Task: estimate the r2SCAN+D3(BJ) result for AgO2F (C2221) (remark: doubtful).
Answer: average distance from the Ag site to its 4 nearest neighbors 2.080 Å

Q: What does DFT-r2SCAN give for orthorhombic Fe3Mn (Pmma) (remark: doubtful)?
A: The volume is 12.6 Å³ per atom.

Q: What does DFT (LDA) give for TaTi3P4 (C2) (at 16 GPa)?
A: The N(E) within ~0.2 eV of E_F is 0.874 states/eV per atom.

Q: What does DFT-HSE06 give for trigonal NbTaSrBa3O9 (P3m1) (ε_biax = +1% in the (0001) plane)?
A: The volume is 15.7 Å³ per atom.

Q: What does DFT-r2SCAN give for rhombohedral Mo3AsP2 (R32) (R32 ordered phase, 58% dissimilar pairs)?
A: The volume is 15.0 Å³ per atom.

Task: estimate the DFT-HSE06 result for trigonal Sn2CuCo9 (P-3m1).
Answer: net spin moment 1.38 μB per atom

Q: What does DFT-r2SCAN give for trigonal ordered Sn1.25Si0.75Pb (P3m1) (+3% equibiaxial strain in (11-20), other strain components zero) (remark: doubtful)?
A: The strain energy is 17.87 meV atom⁻¹.

Q: What does HSE06+D3 give for ZnGa2S4 (P-3m1) (at 4 GPa)?
A: The calculated E_g^dir is 1.835 eV and the m_h* (harmonic average over directions) is 0.564 m0.

Q: What does optPBE-vdW give for rock salt magnesia?
A: The K_0 is 155 GPa.
Experiment gives it a bulk modulus of 160 GPa (cubic).

Q: What does r2SCAN-L give for cubic InCu4Cd (F-43m) (remark: doubtful: it includes the strain energy of another functional's geometry)?
A: The formation energy is 0.00 eV/atom.

Q: What does DFT-PBEsol give for tetragonal PtCo8 (I4/mmm) (uniaxial strain ∥ [110]: +0.5%)?
A: The cell parameter a is 7.496 Å, the lattice constant c is 3.520 Å, the mass density is 11.19 g/cc, the average nearest-neighbour interatomic distance is 2.416 Å, the minimum first-shell coordination distance d_min of Pt is 2.542 Å and the maximum first-shell bond length around platinum is 2.549 Å.

Q: What does PET-OMat-S (machine-learned potential) give for In6N2P3Sb (Pm) (+1% biaxial strain in the (010) plane, other dimensions held)?
A: The strain energy is 2.234 meV atom⁻¹ and the avg. in-plane stress (+ = tension) is 1.466 GPa.

Q: What does EAM (force field) give for tetragonal Ni2Ag7 (I4/mmm)?
A: The K_0 is 110 GPa.

Task: estimate the r2SCAN+rVV10 result for rhombohedral Ni4Ta (R-3m).
Answer: N(E) within ~0.2 eV of E_F 1.134 states/eV per atom, spin polarization ratio near the Fermi energy -58.35 % and maximum spin magnetic moment on a single atom 0.821 Bohr magnetons

Q: What does DFT-PBEsol give for tetragonal Au3ZrSr2Sb4 (P-4m2) (same cell size and shape as Sr2ZrPd3Sb4)?
A: The elastic stiffness constant C33 is 142.4 GPa, the elastic stiffness constant C44 is 16.52 GPa and the ν (Hill average) is 0.427.

Q: What does DFT-r2SCAN give for tetragonal Ni4Pd3Pt (I4/mmm) (remark: doubtful: the result may have an error that comes from the set-up or the analysis)?
A: The lowest zone-center optical phonon frequency (negative if imaginary) is -218.8 1/cm.

Q: What does rVV10 give for trigonal Mn2CaO8 (P-3m1)?
A: The volume is 14.5 Å³ per atom.

Q: What does evGW0@r2SCAN give for tetragonal MgCaRb2Sb2 (P-4m2) (ε = +1% along [001], all other strain components zero)?
A: The calculated E_g^dir is 2.224 eV.

Task: estimate the DFT-HSE06 result for tetragonal Ni3Sr2Sb4 (P-4m2).
Answer: calculated band gap 0.00 eV

Task: estimate the DFT (LDA) result for Ba2CaCu2Tl2O8 (I4/mmm).
Answer: calculated band gap 0.00 eV

Task: estimate the v2-sregTM result for Sn5Se6 (R-3m) (+2% biaxial strain in the (0001) plane).
Answer: N(E) within ~0.4 eV of E_F 0.444 states/eV per atom

Q: What does DFT-PBEsol give for tetragonal MoGd2O2 (I4/mmm)?
A: The net spin moment is 3.57 μB per atom.

Q: What does PET-OMat-S+D3(BJ) (machine-learned potential) give for Cd3Hg5O8 (P1) (at 2 GPa)?
A: The volume is 14.6 Å³ per atom.

Task: estimate the SOGGA result for rhombohedral PdRhO2 (R-3m) (uniaxial strain ∥ [0001]: -2.4%).
Answer: N(E) within ~0.2 eV of E_F 0.158 states/eV per atom, mean Fermi velocity ⟨v_F⟩ 5.546 10⁵ m/s, strain energy 6.092 meV atom⁻¹ and uniaxial tensile stress (negative in compression) -6.860 GPa

Q: What does PET-OMat-S (machine-learned potential) give for orthorhombic BAlPSb (I212121)?
A: The longitudinal wave velocity of the polycrystalline aggregate is 6.102 km/s, the speed of sound (shear waves, polycrystal) is 3.550 km/s and the elastic-constant Debye temperature T_D is 435.8 K.

Q: What does DFT-HSE06 give for tetragonal Ir3Pt4W (I4/mmm)?
A: The N(E) within ~0.2 eV of E_F is 0.685 states/eV per atom.

Q: What does MACE-MPA-0 (machine-learned potential) give for HfZr2CrC4 (C2/m)?
A: The K_0 is 218 GPa.

Task: estimate the rSCAN result for hexagonal BiIn2Ni3 (P6/mmm) (ε_biax = +2.25% in the (0001) plane).
Answer: N(E) within ~0.2 eV of E_F 0.696 states/eV per atom

Task: estimate the DFT-HSE06 result for Mn2Fe2PdNi3 (C2/m).
Answer: calculated band gap 0.00 eV

Q: What does DFT-PBEsol give for tetragonal Cr5Ta4Ti (P4/mmm)?
A: The K_0 is 222 GPa.

Q: What does DFT-r2SCAN give for orthorhombic CuY2Ge6 (Amm2) (uniaxial strain ∥ [010]: -1%)?
A: The maximum first-shell bond length around germanium is 2.502 Å and the average Poisson strain is 0.241 %.

Q: What does rVV10 give for triclinic C4H20Cl6Ir2O6 (P-1) (uniaxial strain ∥ [100]: +3%) (remark: doubtful)?
A: The average electron effective mass is 3.61 m0.